Na2UTiN4 (space group P2/m) | DFT-r2SCAN | shortest Ti–N bond length: 2.05 Å | shortest U–N bond length: 2.09 Å | shortest Na–N bond length: 2.52 Å
Al2SnBr8 (space group C2/m) | r2SCAN+rVV10 | shortest Al–Br bond length: 2.27 Å | shortest Sn–Br bond length: 2.98 Å